crystal	system	method	remark	O 1s BE (vs. E$_{vac}$ of the adsorbate-free surface, one-point calibration to experiment) [eV]	XPS chemical shift of O 1s from the substrate component [eV]	initial-state contribution to the O 1s core-level shift relative to the substrate peak [eV]	O 1s XPS shift due to final-state effects, measured from the substrate's own peak [eV]
amorphous SiO$_2$ with 4.1 OH groups/nm²	surface O atom (bonded to H and Si, and to Al of the adsorbate; 0.5 Å below the adsorbate-free surface's top heavy atom) beside the adsorbed product of the step O-H* + O-AlMeCl* → (O)2AlCl* + CH4 (earlier: AlMe2Cl monomer binds at O-H and loses Me as CH4), θ = 0.69 nm⁻²	r²SCAN ΔSCF on r²SCAN+rVV10 geometries	its lab check passed, but had no case like this; one small patch, and a learned potential made the glass; the surface is metastable, as it has a lower form; the product may have lower forms	540.41	2.21	1.82	0.39